Simulation summary

compound, symmetry, system, theory, remark, directionally averaged hole effective mass (harmonic mean) [mₑ]
AuNaCs2Cl6, I4/mmm, biaxially strained by +2.4% in the (110) plane, PBE+D3(BJ), doubtful, 2.177
Hf2BiKO6, Amm2, -, PBE, -, 1.808